Computed values

Q: What does GGA-PBEsol give for Zr$_6$AlSnC$_2$ (Fm$\bar{3}$m, no. 225)?
A: The density of states within about 0.2 eV of the Fermi level is 0.549 states/eV per atom, the shear modulus (Hill average) is 56.19 GPa, the Young's modulus (Hill average) is 149.3 GPa, the elastic constant C11 is 244.9 GPa, the elastic constant C12 is 95.94 GPa and the elastic constant C44 is 46.47 GPa.

Task: estimate the GGA-PBEsol result for ordered Sn$_{0.625}$Si$_{0.375}$ (P$\bar{4}$m2, no. 115).
Answer: density of states within about 0.2 eV of the Fermi level 0.148 states/eV per atom

Task: estimate the GGA-PBEsol result for IrO2 (P42/mnm) (+3.38% shear strain between [100] and [001]).
Answer: density of states within about 0.2 eV of the Fermi level 0.471 states/eV per atom, energy relative to the unstrained cell 4.207 meV/atom and shear stress 3.799 GPa

Task: estimate the vdW-DF-C09 result for FePd$_2$Ni (P2/m, no. 10) (under 8 GPa).
Answer: density of states within about 0.2 eV of the Fermi level 0.959 states/eV per atom, mean Fermi velocity 3.039 10⁵ m/s, spin polarisation near the Fermi level -69.90 % and largest spin moment on one atom 2.938 μB

Task: estimate the LDA (VWN) result for Ag6Pd (R-3).
Answer: density of states within about 0.2 eV of the Fermi level 0.295 states/eV per atom

Task: estimate the HSE result for Lu3O (P63/mcm) (on the lattice of Sc3O).
Answer: density of states within about 0.2 eV of the Fermi level 0.625 states/eV per atom

Q: What does HSE12s+SOC give for CoAu$_3$Ta$_4$ (P$\bar{3}$m1, no. 164)?
A: The density of states within about 0.2 eV of the Fermi level is 0.457 states/eV per atom.

Task: estimate the SCAN result for YSc$_2$Pd$_3$ (P4/mmm, no. 123) (under 2.5 GPa).
Answer: density of states within about 0.2 eV of the Fermi level 0.576 states/eV per atom